Calculated properties

the reaction Rh(C2H4)2(acac)* → Rh(CH3C(O)CHC(CH2)O)(C2H4)2* + H* on Rh(111) precovered with 11.4 Al per nm², 1.57 nm² cell, acac: acetylacetonate by RPBE//rev-vdW-DF2 (remark: the surface itself rearranges; it may split as it lands; the layer has a lower arrangement that the search missed; the barrier may be far too high, as the path may not begin at the reactant's lowest pose; the search may have missed a lower arrangement of the layer) → activation barrier from the adsorbed reactant 1.84 eV
reaction Ru(CH3)Cp(CO)2* → Ru(CH3)Cp(CO)* + CO* on Ru(0001) precovered with 6.3 CH3 per nm², A = 1.59 nm² by rev-vdW-DF2 (remark: this method missed its lab check on clean surfaces' barriers; the layer rearranges into a higher form than its reference, and a lower one may exist; the search may have missed a lower arrangement of the layer) → activation barrier from the adsorbed reactant 0.32 eV, energy of the transition state less that on the clean surface, both relative to the gas 1.73 eV